Relaxed structures from a DFT study of interstitial H in amorphous In-W oxide (In:W = 5:1)

They can include metastable forms and reference structures, such as a clean host or a free molecule. Learned potentials proposed many of the starting structures, and made any amorphous part.

A periodic cell (HIn50O105W10, charge -1), relaxed in r2SCAN:
166
Lattice="13.1703 0 0 0 13.1703 0 0 0 13.1703" pbc="T T T"
In 7.277 4.952 0.202
O 7.684 0.182 0.285
In 1.072 3.765 0.253
In 2.631 6.746 0.41
O 2.579 12.988 0.496
O 7.353 10.241 0.719
O 0.767 5.845 0.838
In 6.067 8.605 0.756
In 3.159 10.918 0.809
O 11.196 5.903 0.853
O 10.105 8.97 0.86
O 5.46 4.42 1.029
In 9.327 6.948 1.02
O 4.513 7.267 0.968
In 10.583 3.75 1.083
In 6.243 11.938 1.319
O 7.148 6.923 1.496
O 2.406 2.963 1.661
O 12.58 3.577 1.69
O 8.814 4.723 1.713
O 0.344 0.583 1.755
O 2.054 8.072 1.922
O 4.895 10.183 1.911
O 1.449 10.569 1.916
In 5.38 2.441 1.956
O 10.377 1.871 2.064
O 11.617 10.89 2.19
O 7.359 2.272 2.324
O 4.792 0.24 2.36
In 2.567 0.911 2.438
O 12.598 8.345 2.358
O 3.229 5.278 2.496
In 5.319 6.043 2.521
In 12.618 5.998 2.483
W 10.962 9.29 2.658
O 9.917 7.564 2.916
In 0.161 11.957 2.906
In 8.807 0.904 2.965
In 12.312 1.925 3.006
O 9.203 10.233 3.117
O 7.318 12.447 3.095
W 1.278 8.943 3.261
W 2.427 3.931 3.38
O 3.978 2.549 3.518
In 8.032 3.843 3.553
O 0.885 4.804 3.701
O 6.086 4.525 3.834
O 1.316 2.256 3.852
In 4.946 9.389 4.005
O 2.061 12.806 4.005
O 2.895 9.429 4.065
O 12.441 0.141 4.24
O 5.178 7.327 4.155
O 0.526 10.388 4.286
O 9.562 12.636 4.33
In 5.552 13.081 4.298
O 11.847 5.846 4.385
O 11.218 9.245 4.43
O 6.865 10.031 4.405
W 8.337 11.105 4.418
O 0.913 7.655 4.484
O 11.582 2.843 4.745
In 9.967 6.565 4.684
O 8.582 2.067 4.753
O 9.065 4.796 5.038
O 4.562 11.387 5.011
O 3.069 4.264 5.095
In 5.032 3.4 5.239
In 2.474 11.161 5.296
In 0.971 0.958 5.513
In 12.843 4.313 5.529
O 5.75 1.533 5.562
O 7.083 12.329 5.769
In 11.048 12.969 5.8
O 9.109 10.578 5.907
In 9.917 3.12 6.105
In 5.123 6.842 6.204
O 9.624 7.773 6.233
In 7.606 1.142 6.545
O 5.033 8.971 6.485
In 10.818 9.425 6.535
In 1.016 7.694 6.588
O 1.173 3.042 6.66
O 1.86 9.627 6.742
O 1.656 12.447 6.747
In 5.817 10.972 6.813
O 11.691 11.271 6.824
O 12.537 0.77 6.855
O 4.938 4.698 6.884
O 3.057 6.896 6.915
O 0.479 5.725 7.023
O 7.023 6.449 7.011
O 9.682 0.853 7.101
O 11.555 3.848 7.247
In 2.551 4.786 7.156
O 8.109 3.102 7.278
O 12.565 8.749 7.702
In 0.323 10.841 7.676
In 6.85 4.569 7.941
In 8.606 7.35 7.961
In 3.546 9.111 7.968
O 4.09 11.189 7.954
O 3.972 1.315 8.068
In 12.99 2.186 8.173
O 7.111 10.117 8.289
O 6.548 0.472 8.383
O 9.809 9.264 8.515
In 12.157 5.268 8.646
In 2.664 12.707 8.647
O 10.435 6.634 8.77
O 8.966 11.858 9.027
In 10.006 0.454 9.121
O 5.948 3.027 9.091
O 1.413 1.141 9.221
O 2.654 4.666 9.244
W 5.276 1.404 9.262
O 5.283 7.116 9.429
O 1.472 11.079 9.371
O 2.504 8.248 9.5
W 8.445 10.23 9.477
O 11.311 1.931 9.598
O 7.725 5.632 9.61
O 0.067 3.562 9.743
In 11.536 8.261 9.651
H 5.186 9.81 9.849
O 13.12 6.593 9.944
O 7.945 8.101 9.906
O 11.55 12.301 9.922
O 10.793 4.41 10.094
In 2.055 2.842 10.203
In 2.035 6.354 10.264
O 4.114 12.921 10.279
W 6.514 6.931 10.625
O 4.076 2.389 10.72
In 9.599 5.939 10.672
O 12.64 9.653 10.815
In 1.58 9.547 10.877
O 10.152 10.002 10.89
O 6.265 0.851 11.008
O 9.01 0.943 10.977
In 4.891 10.979 11.031
W 11.661 3.038 11.12
O 7.634 10.605 11.073
W 11.683 11.254 11.329
O 10.969 7.317 11.498
O 5.903 5.41 11.59
O 6.115 8.189 11.848
W 7.644 1.287 12.045
O 12.351 1.619 12.019
O 12.757 4.322 12.037
O 1.435 7.566 11.98
O 3.123 10.202 12.044
O 0.069 11.773 12.143
In 3.865 0.679 12.202
O 1.852 2.1 12.225
In 4.53 3.901 12.23
O 2.735 4.993 12.203
O 10.266 3.266 12.262
O 8.413 6.327 12.312
In 12.64 6.478 12.32
O 7.588 3.023 12.41
O 10.543 11.794 12.62
In 9.043 10.274 12.75
O 4.973 12.003 12.827
In 0.649 0.45 12.885
O 5.026 2.047 13.158

A periodic cell (HIn50O105W10, charge -1), relaxed in HSE06:
166
Lattice="13.1703 0 0 0 13.1703 0 0 0 13.1703" pbc="T T T"
O 4.964 2.073 0.01
In 1.09 3.765 0.248
In 7.292 4.948 0.207
O 7.655 0.167 0.257
In 2.633 6.751 0.388
O 2.557 13.006 0.521
In 6.068 8.59 0.748
O 7.332 10.235 0.7
O 0.773 5.843 0.835
In 3.147 10.943 0.812
O 11.196 5.886 0.861
O 10.089 8.958 0.873
O 5.492 4.417 1.049
In 9.334 6.932 1.039
O 4.503 7.265 0.988
In 10.576 3.728 1.078
In 6.231 11.925 1.318
O 7.15 6.919 1.492
O 2.366 2.959 1.688
O 12.569 3.578 1.692
O 8.82 4.703 1.714
O 0.309 0.577 1.758
O 2.025 8.07 1.897
O 4.88 10.182 1.893
O 1.438 10.57 1.902
In 5.393 2.429 1.958
O 10.369 1.869 2.086
O 11.596 10.88 2.194
O 4.791 0.233 2.386
O 7.354 2.255 2.36
O 12.587 8.358 2.36
In 2.562 0.909 2.45
In 12.622 5.929 2.465
In 5.333 6.045 2.531
O 3.261 5.249 2.555
W 10.964 9.282 2.66
O 9.907 7.57 2.925
In 0.138 11.955 2.897
In 8.809 0.905 2.999
In 12.306 1.926 3.013
O 9.193 10.24 3.121
O 7.317 12.444 3.093
W 1.273 8.948 3.231
W 2.438 3.912 3.397
O 3.991 2.553 3.503
In 8.03 3.844 3.551
O 0.901 4.776 3.709
O 6.103 4.539 3.849
O 1.327 2.225 3.872
O 2.891 9.44 4.02
In 4.937 9.395 3.983
O 2.034 12.789 3.981
O 12.421 0.135 4.239
O 5.187 7.343 4.162
O 0.522 10.385 4.258
In 5.558 13.065 4.309
O 11.863 5.831 4.359
O 11.203 9.251 4.421
O 6.843 10.052 4.382
W 8.326 11.097 4.412
O 9.536 12.633 4.363
O 0.926 7.679 4.463
In 9.998 6.563 4.677
O 8.593 2.077 4.764
O 11.589 2.841 4.753
O 9.089 4.802 5.005
O 4.548 11.383 5.027
O 3.063 4.204 5.12
In 5.044 3.404 5.231
In 2.458 11.16 5.255
In 0.949 0.938 5.501
O 5.768 1.539 5.537
In 12.839 4.309 5.532
O 7.067 12.321 5.786
In 11.04 12.973 5.811
O 9.082 10.536 5.886
In 9.911 3.142 6.095
In 5.128 6.851 6.206
O 9.687 7.736 6.249
In 7.604 1.151 6.548
O 5.029 8.969 6.516
In 10.815 9.43 6.531
In 1.013 7.696 6.556
O 1.147 3.066 6.668
O 1.859 9.63 6.711
O 1.669 12.444 6.723
In 5.812 10.962 6.827
O 11.696 11.269 6.805
O 12.536 0.773 6.85
O 4.966 4.721 6.85
O 3.043 6.886 6.9
O 0.463 5.742 7
O 7.026 6.473 7.038
O 9.67 0.841 7.117
In 2.524 4.795 7.145
O 11.538 3.864 7.24
O 8.104 3.12 7.256
In 0.328 10.838 7.645
O 12.573 8.763 7.68
In 6.859 4.585 7.93
In 3.521 9.146 7.948
In 8.628 7.353 7.956
O 4.112 11.192 8.001
O 3.981 1.316 8.078
In 12.991 2.189 8.164
O 7.116 10.143 8.317
O 6.551 0.538 8.411
O 9.806 9.255 8.507
In 12.147 5.269 8.635
In 2.659 12.723 8.633
O 10.439 6.641 8.787
In 10.001 0.455 9.128
O 5.912 3.066 9.066
O 8.993 11.839 9.051
O 1.427 1.169 9.188
O 2.618 4.684 9.235
W 5.266 1.449 9.272
O 1.473 11.088 9.33
O 5.287 7.066 9.473
O 2.531 8.283 9.499
W 8.461 10.219 9.48
O 11.304 1.938 9.597
O 7.743 5.611 9.625
In 11.561 8.259 9.647
O 0.063 3.551 9.736
O 13.129 6.606 9.885
O 7.943 8.082 9.89
O 11.539 12.309 9.942
H 5.283 9.851 9.959
O 10.818 4.424 10.113
In 2.053 2.847 10.2
In 2.022 6.389 10.206
O 4.074 12.965 10.301
W 6.54 6.897 10.628
O 4.073 2.428 10.721
In 9.619 5.947 10.677
O 12.662 9.667 10.793
In 1.576 9.566 10.854
O 10.198 9.975 10.882
O 6.247 0.902 11.014
O 8.994 0.942 10.966
In 4.809 11.047 11.031
W 11.683 3.036 11.107
O 7.706 10.569 11.088
W 11.669 11.246 11.323
O 11.017 7.3 11.487
O 5.945 5.374 11.603
O 1.449 7.533 11.945
O 6.151 8.126 11.864
W 7.643 1.278 12.04
O 12.372 1.627 11.996
O 12.789 4.315 12.027
O 3.069 10.256 12.041
O 0.037 11.781 12.149
In 3.822 0.714 12.218
O 1.846 2.077 12.216
O 10.306 3.253 12.258
In 4.54 3.918 12.25
O 2.748 4.968 12.259
O 8.457 6.3 12.33
In 12.654 6.452 12.325
O 7.61 2.989 12.461
O 10.526 11.772 12.608
In 9.048 10.255 12.764
O 4.935 12.033 12.845
In 0.627 0.444 12.901

A periodic cell (HIn50O105W10, charge +1), relaxed in r2SCAN:
166
Lattice="13.1703 0 0 0 13.1703 0 0 0 13.1703" pbc="T T T"
O 5.069 2.003 0.002
O 7.624 0.198 0.237
In 7.27 4.91 0.212
In 0.993 3.882 0.287
In 2.593 6.799 0.369
O 2.607 13.044 0.457
O 7.347 10.298 0.564
In 6.041 8.629 0.723
In 3.206 10.917 0.679
O 0.72 5.935 0.855
O 11.15 5.944 0.857
O 4.51 7.234 0.886
O 10.196 8.898 0.906
O 5.442 4.388 1.005
In 10.555 3.741 1.079
In 9.273 6.947 1.085
In 6.215 11.948 1.298
O 7.133 6.956 1.474
O 2.351 2.998 1.66
O 12.538 3.646 1.733
O 8.802 4.753 1.715
O 0.384 0.606 1.778
O 2.125 8.168 1.848
O 4.939 10.171 1.885
O 1.517 10.629 1.868
In 5.428 2.392 1.983
O 10.4 1.867 2.06
O 11.665 10.858 2.221
O 7.424 2.317 2.251
O 4.824 0.189 2.408
O 12.667 8.332 2.4
In 2.601 0.92 2.461
O 3.212 5.296 2.497
In 5.284 6.026 2.461
In 12.581 5.991 2.515
W 11.037 9.254 2.737
In 0.199 11.964 2.9
In 8.813 0.93 2.979
In 12.329 1.935 3.024
O 9.962 7.558 2.976
O 9.257 10.241 3.095
O 7.341 12.44 3.099
W 1.362 8.964 3.232
W 2.415 3.94 3.371
O 3.963 2.526 3.471
In 8.02 3.868 3.562
O 0.88 4.815 3.713
O 6.057 4.499 3.799
O 1.315 2.265 3.868
O 2.979 9.485 4.004
O 5.218 7.296 4.084
In 5.016 9.359 4.057
O 2.137 12.832 4.075
O 12.498 0.141 4.247
O 0.608 10.399 4.275
O 9.592 12.671 4.327
O 11.863 5.871 4.441
O 6.923 10.035 4.396
W 8.394 11.121 4.402
In 5.564 12.964 4.371
O 1.054 7.662 4.45
O 11.293 9.255 4.491
O 8.533 2.086 4.755
O 11.574 2.831 4.758
In 9.976 6.568 4.766
O 3.08 4.23 5.093
O 9.052 4.801 5.061
In 5.026 3.34 5.21
In 2.519 11.139 5.302
O 4.614 11.331 5.261
In 1.037 0.962 5.539
O 5.754 1.483 5.541
In 12.854 4.299 5.528
O 7.117 12.259 5.839
In 11.108 12.977 5.801
O 9.194 10.626 5.881
In 9.899 3.104 6.101
In 5.211 6.724 6.083
O 9.628 7.865 6.232
O 5.097 8.862 6.386
In 7.603 1.107 6.545
In 1.076 7.672 6.558
In 10.844 9.47 6.605
O 1.179 3.029 6.686
O 5.005 4.669 6.829
O 2.023 9.585 6.785
O 11.79 11.278 6.794
O 1.79 12.409 6.839
O 12.626 0.733 6.884
O 3.129 6.842 6.884
In 5.997 10.73 6.929
O 0.493 5.722 7.025
O 7.076 6.457 7.019
O 9.723 0.88 7.067
O 11.549 3.828 7.235
In 2.556 4.748 7.151
O 8.131 3.054 7.339
In 0.41 10.763 7.612
O 12.637 8.724 7.676
In 6.904 4.577 7.912
In 8.529 7.601 7.928
In 3.69 8.756 7.976
O 3.804 1.38 8.099
O 7.491 9.632 8.054
In 12.919 2.23 8.173
O 6.412 0.52 8.33
In 12.072 5.293 8.599
O 4.612 10.562 8.637
O 10.301 6.635 8.732
O 9.956 9.376 8.656
In 2.429 12.829 8.806
O 8.767 11.989 8.858
O 5.852 3.089 9.048
In 9.95 0.519 9.104
W 5.179 1.472 9.222
O 2.635 4.662 9.241
O 1.224 1.195 9.39
O 5.293 7.238 9.372
O 1.369 11.07 9.417
O 2.415 8.112 9.457
W 8.407 10.398 9.518
O 7.607 5.716 9.649
In 11.527 8.209 9.572
O 11.323 1.905 9.658
O 0.005 3.636 9.746
O 13.004 6.609 9.937
O 11.392 12.272 9.896
O 10.704 4.365 10
In 1.999 2.905 10.231
O 8.035 8.171 10.166
O 4.022 12.919 10.202
In 1.897 6.276 10.302
O 6.942 10.78 10.499
In 9.536 5.86 10.645
W 6.375 6.861 10.679
In 4.856 10.977 10.74
O 4.016 2.365 10.759
In 1.579 9.465 10.8
H 8.673 8.188 10.899
O 12.482 9.694 10.9
O 6.176 0.856 10.95
O 8.927 0.948 10.956
O 9.597 10.277 11.011
W 11.639 3.104 11.127
W 11.863 11.378 11.332
O 10.823 7.379 11.437
O 5.674 5.433 11.567
O 6.018 8.218 11.815
O 3.208 10.139 11.868
O 0.232 12.06 11.9
W 7.548 1.308 12.003
O 12.687 4.435 12.026
O 1.305 7.62 11.972
O 12.288 1.73 12.125
In 3.964 0.606 12.182
O 10.21 3.399 12.232
O 2.665 5.059 12.181
O 1.81 2.305 12.262
O 7.533 3.056 12.321
In 4.391 3.848 12.318
O 8.304 6.313 12.265
In 12.498 6.577 12.372
O 10.825 11.711 12.751
O 4.955 11.923 12.75
In 0.706 0.649 12.919
In 9.229 10.392 13.077

A periodic cell (HIn50O105W10, charge +1), relaxed in HSE06:
166
Lattice="13.1703 0 0 0 13.1703 0 0 0 13.1703" pbc="T T T"
O 4.973 2.042 0.043
O 7.612 0.18 0.203
In 7.279 4.898 0.209
In 0.988 3.904 0.297
In 2.59 6.835 0.34
O 2.628 13.074 0.471
O 7.347 10.287 0.554
In 6.043 8.613 0.713
In 3.214 10.943 0.675
O 0.728 5.946 0.851
O 11.155 5.939 0.871
O 4.493 7.24 0.914
O 10.188 8.885 0.926
O 5.467 4.393 1.019
In 10.553 3.729 1.092
In 9.277 6.929 1.113
In 6.22 11.929 1.3
O 7.136 6.956 1.473
O 2.301 3.016 1.696
O 12.531 3.645 1.737
O 8.805 4.734 1.717
O 0.388 0.608 1.79
O 2.096 8.159 1.85
O 4.938 10.165 1.858
O 1.531 10.636 1.86
In 5.443 2.401 1.993
O 10.405 1.867 2.088
O 11.665 10.85 2.216
O 7.425 2.292 2.283
O 4.842 0.174 2.424
O 12.661 8.341 2.409
In 2.619 0.923 2.484
In 5.302 6.025 2.467
In 12.591 5.979 2.506
O 3.259 5.266 2.583
W 11.044 9.257 2.74
In 0.195 11.969 2.891
In 8.827 0.93 3.009
In 12.335 1.942 3.038
O 9.96 7.571 2.988
O 9.259 10.251 3.098
O 7.358 12.44 3.092
W 1.369 8.981 3.224
W 2.415 3.927 3.397
O 3.963 2.513 3.457
In 8.021 3.859 3.563
O 0.895 4.811 3.722
O 6.066 4.479 3.791
O 1.315 2.249 3.895
In 5.013 9.348 4.046
O 2.984 9.498 3.984
O 5.248 7.296 4.093
O 2.123 12.833 4.075
O 12.485 0.137 4.244
O 0.615 10.412 4.253
O 11.869 5.856 4.415
O 1.058 7.7 4.446
O 6.905 10.058 4.361
W 8.386 11.116 4.392
O 9.578 12.663 4.356
In 5.582 12.958 4.373
O 11.289 9.279 4.482
O 8.551 2.092 4.766
O 11.578 2.831 4.772
In 9.998 6.563 4.754
O 9.066 4.806 5.034
O 3.07 4.162 5.131
In 5.032 3.339 5.205
In 2.521 11.151 5.29
O 4.608 11.337 5.257
In 1.014 0.953 5.535
O 5.775 1.49 5.518
In 12.84 4.303 5.533
O 7.108 12.255 5.846
In 11.105 12.986 5.806
O 9.167 10.585 5.858
In 9.893 3.124 6.098
In 5.225 6.731 6.09
O 9.701 7.835 6.241
O 5.083 8.861 6.382
In 7.603 1.115 6.55
In 1.056 7.68 6.542
In 10.841 9.488 6.601
O 1.142 3.054 6.695
O 5.052 4.693 6.788
O 2.002 9.591 6.766
O 11.787 11.288 6.795
O 1.785 12.407 6.838
O 12.618 0.748 6.881
O 3.113 6.844 6.874
In 5.977 10.727 6.919
O 0.472 5.742 7.005
O 9.712 0.863 7.083
In 2.509 4.766 7.141
O 7.08 6.484 7.063
O 11.53 3.849 7.239
O 8.127 3.069 7.318
In 0.408 10.771 7.602
O 12.634 8.748 7.671
In 6.913 4.586 7.907
In 8.554 7.627 7.902
In 3.657 8.774 7.94
O 7.484 9.646 8.022
O 3.813 1.368 8.1
In 12.914 2.243 8.169
O 6.418 0.566 8.354
In 12.059 5.289 8.612
O 9.936 9.364 8.65
O 4.587 10.56 8.615
O 10.296 6.638 8.743
In 2.418 12.846 8.802
O 8.778 11.973 8.908
O 5.813 3.112 9.017
In 9.972 0.5 9.102
W 5.169 1.501 9.224
O 2.596 4.668 9.225
O 1.235 1.221 9.364
O 5.261 7.142 9.419
O 1.356 11.083 9.41
O 2.442 8.125 9.458
W 8.364 10.385 9.509
In 11.528 8.212 9.558
O 11.303 1.925 9.652
O 13.167 3.63 9.747
O 7.601 5.651 9.689
O 13.019 6.622 9.889
O 11.418 12.27 9.917
O 10.72 4.395 10.057
O 7.981 8.115 10.116
In 1.994 2.914 10.233
O 4.01 12.93 10.205
In 1.895 6.291 10.28
O 6.882 10.768 10.442
In 9.538 5.899 10.641
W 6.374 6.798 10.685
In 4.821 10.999 10.716
O 4.011 2.373 10.756
In 1.602 9.467 10.783
O 8.937 0.932 10.936
H 8.586 8.238 10.86
O 12.506 9.718 10.888
O 6.172 0.908 10.963
O 9.467 10.162 11.013
W 11.65 3.095 11.126
W 11.954 11.401 11.333
O 10.871 7.38 11.421
O 5.705 5.377 11.602
O 6.046 8.146 11.827
O 1.305 7.622 11.948
O 3.2 10.166 11.862
O 0.285 12.106 11.927
W 7.577 1.292 11.988
O 12.693 4.433 12.027
O 12.344 1.724 12.077
In 3.991 0.609 12.185
O 2.68 5.095 12.182
O 1.815 2.355 12.269
O 10.252 3.325 12.258
In 4.368 3.86 12.341
O 8.349 6.285 12.294
O 7.561 3.012 12.375
In 12.499 6.56 12.376
O 10.844 11.629 12.694
O 4.955 11.931 12.748
In 0.745 0.697 12.952
In 9.228 10.338 13.063

A periodic cell (HIn50O105W10, charge +1), relaxed in r2SCAN:
166
Lattice="13.1703 0 0 0 13.1703 0 0 0 13.1703" pbc="T T T"
In 7.282 4.994 0.14
O 7.576 0.224 0.278
In 0.997 3.87 0.293
In 2.627 6.775 0.393
O 2.609 13.061 0.446
O 7.353 10.269 0.569
In 6.038 8.615 0.682
In 3.215 10.931 0.668
O 4.526 7.22 0.9
O 10.228 8.856 0.908
O 5.455 4.383 0.978
O 0.809 5.919 1.038
O 11.225 5.96 1.138
In 10.583 3.767 1.159
In 9.274 6.917 1.209
In 6.221 11.934 1.281
O 7.117 6.954 1.486
O 2.375 2.989 1.673
O 12.58 3.504 1.656
O 8.79 4.75 1.73
O 2.159 8.337 1.68
O 0.389 0.583 1.779
In 5.407 2.396 1.927
O 4.939 10.17 1.876
O 1.524 10.7 1.886
O 10.382 1.867 2.075
O 11.666 10.898 2.221
O 7.386 2.302 2.28
O 12.675 8.389 2.32
O 4.801 0.193 2.385
In 2.593 0.899 2.472
In 5.306 6.009 2.465
O 3.214 5.301 2.556
W 11.025 9.301 2.731
In 12.718 6.181 2.762
In 0.184 11.984 2.938
In 8.793 0.925 2.964
In 12.326 1.904 3.018
O 9.955 7.605 3.052
W 1.41 9.024 3.139
O 9.276 10.262 3.09
O 7.326 12.429 3.091
W 2.422 3.913 3.38
O 3.987 2.536 3.464
In 8 3.859 3.553
O 0.854 4.748 3.743
O 6.057 4.524 3.832
O 1.331 2.227 3.885
In 5.044 9.348 4.047
O 2.991 9.431 3.992
O 5.212 7.29 4.083
O 2.131 12.812 4.091
O 12.49 0.142 4.286
O 1.037 7.602 4.263
O 0.636 10.376 4.256
O 9.587 12.689 4.322
In 5.55 12.977 4.345
O 6.952 10.009 4.387
W 8.386 11.139 4.401
O 11.348 9.268 4.474
O 11.876 5.916 4.615
O 11.544 2.825 4.728
O 8.504 2.066 4.758
In 9.947 6.558 4.81
O 9.051 4.778 5.049
O 3.064 4.179 5.115
In 5.033 3.338 5.221
O 4.616 11.315 5.225
In 2.528 11.123 5.302
In 12.855 4.223 5.542
In 1.029 0.952 5.576
O 5.72 1.466 5.556
O 7.101 12.252 5.804
In 11.08 12.975 5.836
O 9.208 10.679 5.879
In 9.867 3.074 6.082
In 5.208 6.709 6.078
O 9.537 7.93 6.191
In 1.064 7.633 6.402
O 5.089 8.858 6.388
In 7.579 1.09 6.543
In 10.83 9.478 6.559
O 1.158 2.994 6.726
O 2.014 9.538 6.737
O 4.989 4.664 6.845
O 11.811 11.266 6.766
O 1.781 12.385 6.843
O 12.602 0.735 6.913
O 3.097 6.832 6.851
In 5.961 10.752 6.935
O 0.486 5.701 6.979
O 7.077 6.422 6.991
O 9.685 0.843 7.116
O 11.508 3.766 7.226
In 2.548 4.732 7.161
O 8.114 3.032 7.337
O 12.634 8.711 7.602
In 0.42 10.729 7.584
In 6.904 4.563 7.941
In 8.459 7.651 7.897
In 3.671 8.727 7.97
O 7.483 9.725 8.02
O 3.746 1.339 8.117
In 12.874 2.206 8.234
O 6.351 0.435 8.28
In 11.995 5.309 8.465
O 9.947 9.445 8.596
O 4.582 10.552 8.639
O 10.346 6.737 8.667
In 2.39 12.819 8.826
O 5.841 3.022 8.997
O 8.72 11.992 9.011
In 9.862 0.581 9.182
W 5.16 1.416 9.201
O 2.666 4.644 9.247
O 5.261 7.219 9.296
O 1.179 1.173 9.447
O 1.374 11.031 9.395
O 2.479 8.097 9.529
In 11.508 8.353 9.489
W 8.384 10.351 9.553
O 11.213 2.029 9.7
O 0.013 3.686 9.723
O 7.618 5.612 9.68
O 13.143 6.65 9.662
O 11.343 12.351 9.94
O 7.98 8.052 9.997
O 10.771 4.572 10.062
In 1.989 2.897 10.238
O 3.995 12.909 10.216
In 2.026 6.25 10.366
H 12.596 6.497 10.46
In 9.529 6.108 10.615
W 6.434 6.972 10.556
O 6.933 10.677 10.574
O 4.024 2.38 10.747
In 4.841 10.962 10.743
In 1.562 9.447 10.814
O 12.497 9.741 10.847
O 6.171 0.836 10.898
O 8.866 0.982 11.041
O 9.666 10.197 10.983
W 11.647 3.243 11.134
O 11.203 7.276 11.331
W 11.818 11.4 11.335
O 5.824 5.502 11.592
O 5.994 8.254 11.758
O 3.181 10.136 11.876
O 0.174 12.093 11.924
O 12.767 4.597 12.019
O 1.256 7.554 11.983
W 7.456 1.347 12.053
O 12.388 1.87 12.077
In 3.96 0.637 12.18
In 4.521 3.897 12.216
O 2.743 5.082 12.176
O 1.871 2.313 12.278
O 7.561 3.098 12.333
O 10.276 3.498 12.287
O 8.532 6.368 12.4
O 4.946 11.922 12.742
In 12.519 6.647 12.782
O 10.771 11.674 12.756
In 0.702 0.682 12.918
In 9.209 10.271 13.011
O 5.235 1.974 13.081

A periodic cell (HIn50O105W10, charge +1), relaxed in HSE06:
166
Lattice="13.1703 0 0 0 13.1703 0 0 0 13.1703" pbc="T T T"
In 7.293 4.993 0.139
O 7.551 0.22 0.247
In 0.974 3.856 0.313
In 2.626 6.797 0.358
O 2.617 13.085 0.447
O 7.345 10.266 0.559
In 6.038 8.607 0.684
In 3.219 10.96 0.662
O 4.505 7.239 0.932
O 10.217 8.849 0.927
O 5.477 4.399 0.981
O 0.822 5.899 1.011
O 11.235 5.953 1.121
In 10.571 3.741 1.155
In 9.285 6.902 1.219
In 6.217 11.927 1.279
O 7.122 6.951 1.47
O 2.337 2.996 1.698
O 12.557 3.498 1.669
O 8.8 4.736 1.728
O 2.101 8.253 1.74
O 0.391 0.579 1.785
O 4.933 10.171 1.849
In 5.42 2.413 1.931
O 1.544 10.673 1.879
O 10.378 1.856 2.094
O 11.681 10.869 2.222
O 7.384 2.287 2.308
O 4.807 0.183 2.399
O 12.659 8.366 2.362
In 2.606 0.904 2.487
In 5.316 6.015 2.467
O 3.254 5.266 2.616
In 12.717 6.15 2.724
W 11.028 9.293 2.74
In 0.195 11.976 2.924
In 8.797 0.926 2.994
In 12.32 1.897 3.028
O 9.941 7.611 3.056
O 9.277 10.278 3.086
O 7.335 12.435 3.083
W 1.409 9.017 3.168
O 3.989 2.53 3.447
W 2.424 3.901 3.398
In 8.001 3.858 3.549
O 0.87 4.753 3.741
O 6.064 4.509 3.812
O 1.333 2.215 3.899
In 5.037 9.344 4.041
O 2.995 9.449 3.982
O 5.236 7.295 4.09
O 2.117 12.811 4.083
O 0.636 10.389 4.25
O 12.478 0.129 4.273
O 1.041 7.647 4.322
O 6.93 10.035 4.339
In 5.562 12.969 4.347
W 8.377 11.133 4.386
O 9.566 12.681 4.355
O 11.321 9.286 4.475
O 11.873 5.891 4.561
O 11.554 2.817 4.744
O 8.525 2.078 4.764
In 9.969 6.561 4.8
O 9.064 4.788 5.018
O 3.056 4.126 5.14
In 5.04 3.341 5.207
O 4.61 11.322 5.228
In 2.529 11.138 5.296
O 5.747 1.477 5.521
In 12.841 4.237 5.538
In 1.007 0.948 5.561
O 9.17 10.62 5.849
O 7.093 12.246 5.811
In 11.079 12.984 5.836
In 9.864 3.103 6.074
In 5.218 6.719 6.084
O 9.619 7.88 6.233
In 1.058 7.649 6.441
O 5.082 8.859 6.39
In 7.584 1.101 6.538
In 10.823 9.496 6.568
O 1.123 3.02 6.719
O 2.005 9.556 6.74
O 5.029 4.685 6.801
O 11.8 11.279 6.774
O 1.778 12.394 6.838
O 12.598 0.748 6.899
O 3.09 6.836 6.861
In 5.961 10.743 6.929
O 0.464 5.722 6.969
O 7.08 6.448 7.014
O 9.672 0.822 7.13
In 2.506 4.746 7.146
O 11.496 3.793 7.223
O 8.112 3.051 7.311
O 12.633 8.744 7.619
In 0.416 10.751 7.58
In 6.914 4.577 7.927
In 8.478 7.657 7.899
In 3.658 8.753 7.953
O 7.48 9.727 8.02
O 3.765 1.34 8.11
In 12.873 2.218 8.216
O 6.37 0.509 8.302
In 11.991 5.301 8.493
O 9.931 9.437 8.601
O 4.58 10.559 8.626
O 10.356 6.733 8.699
In 2.391 12.841 8.815
O 5.804 3.066 8.98
O 8.716 11.966 9.061
In 9.869 0.553 9.178
W 5.156 1.461 9.201
O 2.619 4.649 9.223
O 5.255 7.181 9.337
O 1.197 1.204 9.408
O 1.373 11.052 9.385
O 2.495 8.118 9.526
In 11.499 8.365 9.48
O 13.163 6.641 9.645
W 8.355 10.33 9.569
O 11.208 2.015 9.69
O 13.165 3.667 9.724
O 7.635 5.602 9.683
O 7.962 8.042 9.982
O 11.338 12.337 9.968
O 10.771 4.555 10.085
In 1.978 2.91 10.242
O 3.991 12.932 10.213
In 2.046 6.269 10.345
H 12.603 6.562 10.442
In 9.547 6.099 10.619
W 6.449 6.941 10.559
O 6.892 10.655 10.555
O 4.012 2.397 10.742
In 4.818 10.997 10.726
In 1.574 9.46 10.798
O 12.503 9.754 10.842
O 6.163 0.897 10.904
O 8.87 0.975 11.028
O 9.609 10.143 10.994
W 11.652 3.209 11.125
O 11.248 7.262 11.307
W 11.839 11.4 11.35
O 5.866 5.463 11.591
O 6.029 8.189 11.782
O 3.171 10.169 11.868
O 0.17 12.113 11.943
W 7.477 1.344 12.038
O 12.768 4.558 12.02
O 1.268 7.559 11.966
O 12.402 1.845 12.05
O 2.78 5.124 12.144
In 3.971 0.65 12.18
In 4.521 3.914 12.223
O 1.852 2.338 12.279
O 10.303 3.442 12.291
O 7.581 3.071 12.376
O 8.582 6.333 12.412
O 10.772 11.624 12.747
O 4.941 11.942 12.736
In 12.53 6.598 12.754
In 0.714 0.696 12.936
In 9.202 10.239 13.017
O 5.17 2.018 13.101
